Computed values

At the r²SCAN level, trigonal AcAlSeO6 (P312, No. 149) shows an electric field gradient (EFG) Vzz at selenium nuclei of 0.018 ×10²¹ V/m², an EFG asymmetry parameter η at the Se site of 0.00, an electric field gradient (EFG) Vzz at oxygen nuclei of 14.2 ×10²¹ V/m², an EFG asymmetry parameter η at the O site of 0.16, an absolute value of the nuclear quadrupole coupling constant of oxygen of 8.77 MHz and a highest O NQR frequency of 2.62 MHz.
According to r²SCAN+rVV10, monoclinic barium silver oxide Ba6AgO2 (C2/c, No. 15) has an electric field gradient (EFG) Vzz at oxygen nuclei of -0.62 ×10²¹ V/m², an EFG asymmetry parameter η at the O site of 0.83, an absolute value of the nuclear quadrupole coupling constant of oxygen of 0.382 MHz and a highest O NQR frequency of 0.104 MHz.
According to r²SCAN, orthorhombic strontium zinc silicide Sr4Zn3Si (Pmm2, No. 25) has an electric field gradient (EFG) Vzz at silicon nuclei of -1.91 ×10²¹ V/m² and an EFG asymmetry parameter η at the Si site of 0.17.
According to r²SCAN+rVV10, monoclinic barium yttrium silver telluride BaYAgTe3 (C2/m, No. 12) has an electric field gradient (EFG) Vzz at yttrium nuclei of 1.95 ×10²¹ V/m² and an EFG asymmetry parameter η at the Y site of 0.32.
According to r²SCAN+U, monoclinic strontium nickel plutonium oxide SrNiPuO6 (C2/c, No. 15) has an electric field gradient (EFG) Vzz at strontium nuclei of -6.46 ×10²¹ V/m², an EFG asymmetry parameter η at the Sr site of 0.47, an absolute value of the nuclear quadrupole coupling constant of strontium of 47.6 MHz, a highest Sr NQR frequency of 7.80 MHz, an electric field gradient (EFG) Vzz at nickel nuclei of -3.53 ×10²¹ V/m² and an EFG asymmetry parameter η at the Ni site of 0.20.
According to r²SCAN, orthorhombic strontium magnesium germanide Sr3MgGe2 (Ibam, No. 72) has an electric field gradient (EFG) Vzz at magnesium nuclei of -0.063 ×10²¹ V/m², an EFG asymmetry parameter η at the Mg site of 0.58, an absolute value of the nuclear quadrupole coupling constant of magnesium of 0.305 MHz, a highest Mg NQR frequency of 0.086 MHz, an electric field gradient (EFG) Vzz at germanium nuclei of -6.40 ×10²¹ V/m² and an EFG asymmetry parameter η at the Ge site of 0.85.
At the r²SCAN+rVV10 level, Tl3Pb2BiSe6 (C2/m) shows an electric field gradient (EFG) Vzz at lead nuclei of 2.31 ×10²¹ V/m², an EFG asymmetry parameter η at the Pb site of 0.41, an electric field gradient (EFG) Vzz at bismuth nuclei of 2.18 ×10²¹ V/m², an EFG asymmetry parameter η at the Bi site of 0.40, an absolute value of the nuclear quadrupole coupling constant of bismuth of 22.2 MHz and a highest Bi NQR frequency of 3.65 MHz.
According to r²SCAN+rVV10, tetragonal barium gold bismuth oxide Ba7AuBi2O2 (I4/mmm, No. 139) has an electric field gradient (EFG) Vzz at bismuth nuclei of -11.4 ×10²¹ V/m², an EFG asymmetry parameter η at the Bi site of 0.09, an absolute value of the nuclear quadrupole coupling constant of bismuth of 117 MHz, a highest Bi NQR frequency of 19.4 MHz, an electric field gradient (EFG) Vzz at oxygen nuclei of 2.46 ×10²¹ V/m² and an EFG asymmetry parameter η at the O site of 0.06.
At the r²SCAN level, trigonal magnesium thorium uranium oxide MgThUO6 (P-31c, No. 163) shows an electric field gradient (EFG) Vzz at magnesium nuclei of 0.32 ×10²¹ V/m², an EFG asymmetry parameter η at the Mg site of 0.00, an absolute value of the nuclear quadrupole coupling constant of magnesium of 1.55 MHz, a highest Mg NQR frequency of 0.464 MHz, an electric field gradient (EFG) Vzz at thorium nuclei of -9.72 ×10²¹ V/m² and an EFG asymmetry parameter η at the Th site of 0.00.
According to r²SCAN+rVV10, monoclinic Mg3Te2Se (Cc, No. 9) has an electric field gradient (EFG) Vzz at selenium nuclei of 1.50 ×10²¹ V/m² and an EFG asymmetry parameter η at the Se site of 0.28.
At the r²SCAN level, monoclinic Y6C2TeSe3 (C2/m, No. 12) shows an electric field gradient (EFG) Vzz at carbon nuclei of -0.66 ×10²¹ V/m², an EFG asymmetry parameter η at the C site of 0.18, an electric field gradient (EFG) Vzz at tellurium nuclei of 7.99 ×10²¹ V/m² and an EFG asymmetry parameter η at the Te site of 0.20.
At the r²SCAN level, FrF4 (P21/c) shows an electric field gradient (EFG) Vzz at francium nuclei of 15.4 ×10²¹ V/m² and an EFG asymmetry parameter η at the Fr site of 0.32.
At the r²SCAN level, Pd8Cu2S (Immm) shows an electric field gradient (EFG) Vzz at copper nuclei of -0.49 ×10²¹ V/m², an EFG asymmetry parameter η at the Cu site of 0.83, an absolute value of the nuclear quadrupole coupling constant of copper of 2.58 MHz, a highest Cu NQR frequency of 1.43 MHz, an electric field gradient (EFG) Vzz at sulfur nuclei of 3.11 ×10²¹ V/m² and an EFG asymmetry parameter η at the S site of 0.43.
At the r²SCAN+U level, orthorhombic Li2FeSiO4 (Pmn21, No. 31) shows an electric field gradient (EFG) Vzz at lithium nuclei of 0.038 ×10²¹ V/m², an EFG asymmetry parameter η at the Li site of 0.85, an absolute value of the nuclear quadrupole coupling constant of lithium of 0.037 MHz, a highest Li NQR frequency of 0.021 MHz, an electric field gradient (EFG) Vzz at iron nuclei of 13.5 ×10²¹ V/m² and an EFG asymmetry parameter η at the Fe site of 0.99.
According to r²SCAN+rVV10, monoclinic BiCdSe2Br (C2/m, No. 12) has an electric field gradient (EFG) Vzz at bismuth nuclei of -25.6 ×10²¹ V/m², an EFG asymmetry parameter η at the Bi site of 0.11, an absolute value of the nuclear quadrupole coupling constant of bismuth of 261 MHz, a highest Bi NQR frequency of 43.5 MHz, an electric field gradient (EFG) Vzz at bromine nuclei of -14.7 ×10²¹ V/m² and an EFG asymmetry parameter η at the Br site of 0.20.
According to r²SCAN, orthorhombic YCoSn intermetallic (Pnma, No. 62) has an electric field gradient (EFG) Vzz at tin nuclei of 4.89 ×10²¹ V/m² and an EFG asymmetry parameter η at the Sn site of 0.78.